Calculated properties

| Crystal | Space group | Case | Theory | VBM depth below vacuum [eV] |
|---|---|---|---|---|
| PbCdTe2 | R3m | sheet, 3 layers | PBE0@PBE | 5.94 |
| (010) monoclinic LiBO2 surface | - | 6.6 Å thick film | AM05 | 6.36 |
| molybdenum sulfide MoS2 | - | 2D slab | LDA | 6.15 |
| (111) cubic BaF2 surface | Fm-3m | 3.6 Å thick film | WC | 6.77 |